Calculated properties

Within DFT-r2SCAN, the magnesium copper tin germanide Mg₄Cu₄Sn₃Ge [P-43m] is found to have a transparency bandwidth above the lowest plasmon energy of 0.00 eV, a width of the photon-energy interval showing hyperbolic behaviour of 0.00 eV, a chroma C* of 46, a lightness L* of 55, a colour coordinate a* of 36 and a CIELAB b* of -29.
Within DFT-r2SCAN, the titanium rhenium oxide TiRe₅O₁₈ [P-3m1] is found to have a transparency bandwidth above the lowest plasmon energy of 0.84 eV, a width of the photon-energy interval showing hyperbolic behaviour of 0.01 eV, a chroma C* of 30, a lightness L* of 42, a colour coordinate a* of -5 and a CIELAB b* of -30.
Within DFT-r2SCAN, tetragonal tungsten bronze Ta₅Ba₃O₁₅ is found to have a transparency bandwidth above the lowest plasmon energy of 2.68 eV, a width of the photon-energy interval showing hyperbolic behaviour of 0.32 eV, a chroma C* of 9, a lightness L* of 36, a colour coordinate a* of -2 and a CIELAB b* of -8.
Within DFT-r2SCAN, Sc5Se4S2 [C2/m] is found to have a transparency bandwidth above the lowest plasmon energy of 0.00 eV, a width of the photon-energy interval showing hyperbolic behaviour of 0.00 eV, a chroma C* of 20, a lightness L* of 41, a colour coordinate a* of 8 and a CIELAB b* of -18.
Within DFT-r2SCAN, Hf₃N₄H [P4mm] is found to have a transparency bandwidth above the lowest plasmon energy of 0.52 eV, a width of the photon-energy interval showing hyperbolic behaviour of 0.00 eV, a chroma C* of 20, a lightness L* of 39, a colour coordinate a* of 0.00 and a CIELAB b* of -20.
Within DFT-r2SCAN, AlHf4N5 [P3m1] is found to have a transparency bandwidth above the lowest plasmon energy of 0.00 eV, a width of the photon-energy interval showing hyperbolic behaviour of 0.60 eV, a chroma C* of 21, a lightness L* of 94, a colour coordinate a* of -8 and a CIELAB b* of 19.
Within DFT-r2SCAN, KNaAu4 [F-43m] is found to have a transparency bandwidth above the lowest plasmon energy of 0.00 eV, a width of the photon-energy interval showing hyperbolic behaviour of 0.00 eV, a chroma C* of 25, a lightness L* of 80, a colour coordinate a* of 19 and a CIELAB b* of 17.
Sc3Zr3TaN8 [P2/m] was studied in DFT-r2SCAN, where its transparency bandwidth above the lowest plasmon energy equals 0.66 eV, its width of the photon-energy interval showing hyperbolic behaviour equals 0.00 eV, its chroma C* equals 20, its lightness L* equals 49, its colour coordinate a* equals -6 and its CIELAB b* equals -19.
Within r2SCAN+rVV10, the copper magnesium selenide CuMg₂Se₆ [P2₁/c] is found to have a transparency bandwidth above the lowest plasmon energy of 0.00 eV, a width of the photon-energy interval showing hyperbolic behaviour of 0.00 eV, a chroma C* of 2, a lightness L* of 57, a colour coordinate a* of 0.00 and a CIELAB b* of 2.
Na4AuO [Cmcm] was studied in DFT-r2SCAN, where its transparency bandwidth above the lowest plasmon energy equals 0.00 eV, its width of the photon-energy interval showing hyperbolic behaviour equals 0.05 eV, its chroma C* equals 4, its lightness L* equals 54, its colour coordinate a* equals -1 and its CIELAB b* equals 4.
Zr₂Sc₃Na₃O₆N₂ [R-3m] was studied in r2SCAN+rVV10, where its transparency bandwidth above the lowest plasmon energy equals 0.53 eV, its width of the photon-energy interval showing hyperbolic behaviour equals 1.48 eV, its chroma C* equals 16, its lightness L* equals 45, its colour coordinate a* equals -7 and its CIELAB b* equals -15.
Within r2SCAN+rVV10, intermetallic Na₃SnBi₂ [Pmma] is found to have a transparency bandwidth above the lowest plasmon energy of 0.13 eV, a width of the photon-energy interval showing hyperbolic behaviour of 1.47 eV, a chroma C* of 2, a lightness L* of 87, a colour coordinate a* of 0.00 and a CIELAB b* of -2.
Within r2SCAN+D4, Y₅N₃F₄ [I4/mmm] is found to have a transparency bandwidth above the lowest plasmon energy of 0.76 eV, a width of the photon-energy interval showing hyperbolic behaviour of 0.48 eV, a chroma C* of 32, a lightness L* of 59, a colour coordinate a* of 9 and a CIELAB b* of 31.
Nb₁₆Ca₁₂Ba₃RbO₄₈ [Pm] was studied in DFT-r2SCAN, where its transparency bandwidth above the lowest plasmon energy equals 2.62 eV, its width of the photon-energy interval showing hyperbolic behaviour equals 0.00 eV, its chroma C* equals 60, its lightness L* equals 36, its colour coordinate a* equals 58 and its CIELAB b* equals 17.
Sr6CaBi2F10 [I4/mmm] was studied in DFT-r2SCAN, where its transparency bandwidth above the lowest plasmon energy equals 1.73 eV, its width of the photon-energy interval showing hyperbolic behaviour equals 1.97 eV, its chroma C* equals 72, its lightness L* equals 69, its colour coordinate a* equals 17 and its CIELAB b* equals 70.
Within r2SCAN+rVV10, the cesium barium bismuth oxide CsBaBi₂O₆ [Fm-3m] is found to have a transparency bandwidth above the lowest plasmon energy of 0.15 eV, a width of the photon-energy interval showing hyperbolic behaviour of 0.00 eV, a chroma C* of 11, a lightness L* of 37, a colour coordinate a* of -2 and a CIELAB b* of -11.
Within DFT-r2SCAN, the hafnium aluminum carbide HfAl₃C₃ [P6₃/mmc] is found to have a transparency bandwidth above the lowest plasmon energy of 0.43 eV, a width of the photon-energy interval showing hyperbolic behaviour of 1.37 eV, a chroma C* of 14, a lightness L* of 53, a colour coordinate a* of -3 and a CIELAB b* of -14.
the rubidium oxide RbO₂ [I4/mmm] was studied in r2SCAN+rVV10, where its transparency bandwidth above the lowest plasmon energy equals 4.21 eV, its chroma C* equals 1, its lightness L* equals 25, its colour coordinate a* equals -1, its CIELAB b* equals 0.0 and its minimum plasma frequency over polarization directions equals 0.13 eV.
the hafnium nitride HfN [P6₃/mmc] was studied in DFT-r2SCAN, where its transparency bandwidth above the lowest plasmon energy equals 0.00 eV, its width of the photon-energy interval showing hyperbolic behaviour equals 0.00 eV, its chroma C* equals 10, its lightness L* equals 92, its colour coordinate a* equals -2 and its CIELAB b* equals 10.
Within DFT-r2SCAN, SbO₂ [P4₂/mnm] is found to have a transparency bandwidth above the lowest plasmon energy of 1.62 eV, a width of the photon-energy interval showing hyperbolic behaviour of 0.00 eV, a chroma C* of 23, a lightness L* of 25, a colour coordinate a* of 13 and a CIELAB b* of -18.
the copper sulfide CuS₂ [Pnnm] was studied in DFT-r2SCAN, where its transparency bandwidth above the lowest plasmon energy equals 0.00 eV, its width of the photon-energy interval showing hyperbolic behaviour equals 0.00 eV, its chroma C* equals 34, its lightness L* equals 45, its colour coordinate a* equals 31 and its CIELAB b* equals -14.
Within DFT-r2SCAN, the lithium magnesium zirconium nitride Li₄MgZr₁₅N₂₀ [Pm] is found to have a transparency bandwidth above the lowest plasmon energy of 0.41 eV, a width of the photon-energy interval showing hyperbolic behaviour of 0.00 eV, a chroma C* of 20, a lightness L* of 45, a colour coordinate a* of 0.00 and a CIELAB b* of -20.
Within DFT-r2SCAN, AgPd₂Al₅O₁₀H₂ [P2/m] is found to have a transparency bandwidth above the lowest plasmon energy of 0.00 eV, a width of the photon-energy interval showing hyperbolic behaviour of 0.43 eV, a chroma C* of 17, a lightness L* of 46, a colour coordinate a* of 16 and a CIELAB b* of 7.
Within DFT-r2SCAN, the strontium calcium fluoride SrCaF [P4/nmm] is found to have a transparency bandwidth above the lowest plasmon energy of 0.68 eV, a chroma C* of 14, a lightness L* of 79, a colour coordinate a* of -1, a CIELAB b* of 14 and a minimum plasma frequency over polarization directions of 0.63 eV.